Calculated properties

LDA predicts that C$_{\mathrm{N}}$ in willemite-II trisilicon tetranitride (I-43d, cubic) (1 in every 16 substituted) has a net magnetic moment of the simulation cell (spin only) of 1 Bohr magnetons and a maximum site-projected spin moment of 0.216 Bohr magnetons. HSEsol predicts that the (10-10) surface of Li3CeBi2 (P-3m1) (12.1 Å film) has an E$_{vac}$ − E$_{VBM}$ of 3.9 eV. r²SCAN gives Sn$_{\mathrm{V}}$ (7-fold site) in V$_5$S$_4$ (I4/m, tetragonal) (1 in every 15 substituted) a unit-cell parameter a of 9.008 angstrom, a c-axis length of 3.246 angstrom, an average of the 7 shortest interatomic distances from the doping site of 2.657 angstrom and an atomic volume change ΔΩ/Ω$_0$ of 4.250 %. N12-SX predicts that the Mg$_2$ZnO$_3$ (0 1 0) surface (Cmmm, orthorhombic) (d$_{slab}$ = 19.1 Å) has a theoretical energy band gap of 3.1 eV. r2SCAN+SOC predicts that a sheet of HfTaNb$_2$S$_8$ has a density of electronic states g(E) within roughly 0.4 eV on either side of the Fermi level of 0.373 states/eV per atom. DD-PBE0 gives neutral Vac$_{\mathrm{Cl}}$ in cubic rubidium trichloromanganate (supercell size: 40 atoms) a theoretical widest band gap in the vicinity of the Fermi level of 3.947 eV, a net magnetic moment of the simulation cell (spin only) of 1 Bohr magnetons and a maximum site-projected spin moment of 4.516 Bohr magnetons. r²SCAN gives the V$_3$Ru$_4$Zn (11-20) surface (R-3m, rhombohedral) (d$_{slab}$ = 6.3 Å) a density of electronic states g(E) within roughly 0.2 eV on either side of the Fermi level of 0.768 states/eV per atom. r2SCAN+SOC predicts that Pt$_{\mathrm{Au}}$ (site 4 of 7) in Au$_{13}$Cu$_3$ (Amm2, orthorhombic) (1 in every 26 substituted) has a density of electronic states g(E) within roughly 0.4 eV on either side of the Fermi level of 0.288 states/eV per atom. r²SCAN gives ordered InGa$_{0.5}$Al$_{0.5}$NP (Pm, monoclinic) a theoretical energy band gap of 0.0 eV. r²SCAN gives the In$_2$Te (1 0 0) surface (C2/m, monoclinic) (d$_{slab}$ = 12.9 Å) (remark: doubtful: it includes the strain energy of another functional's geometry) a surface energy γ of 0.3 J/m^2. r²SCAN predicts that TaNbS$_5$ (C2, monoclinic) has a mean nearest-neighbour (NN) distance of tantalum for a coordination number of 6 of 2.503 angstrom and a mean nearest-neighbour (NN) distance of niobium for a coordination number of 6 of 2.512 angstrom. LDA predicts that a sheet of LaH$_2$Cl (R-3m, rhombohedral) (thickness of 2 layers) has an electron affinity χ of 4.2 eV. rVV10 gives Sb substituting for Mo (next to 4 S and 2 Se) in Ta2Mo3S5Se5 (P1) (1 in 6) a density of electronic states g(E) within roughly 0.4 eV on either side of the Fermi level of 0.437 states/eV per atom. r²SCAN predicts that the Mg$_3$WRh$_4$ (1 0 0) surface (I4/mmm, tetragonal) (d$_{slab}$ = 4.3 Å) (remark: doubtful) has a density of electronic states g(E) within roughly 0.2 eV on either side of the Fermi level of 0.466 states/eV per atom. HSE12 predicts that neutral Pu$_{\mathrm{Al}}$ in cubic PuAl$_3$ (supercell size: 32 atoms) (remark: not the ground state) has a density of electronic states g(E) within roughly 0.4 eV on either side of the Fermi level of 0.343 states/eV per atom, a spin polarization around the Fermi energy of -0.14 %, a net magnetic moment of the simulation cell (spin only) of 45.47 Bohr magnetons and a maximum site-projected spin moment of 4.911 Bohr magnetons. PBEsol gives Mo$_{\mathrm{Ti}}$ in TiRu$_2$NiAl$_2$ (P4mm, tetragonal) (1 in every 4 substituted) a substitution energy E$_{sub}$ of 1.9 eV.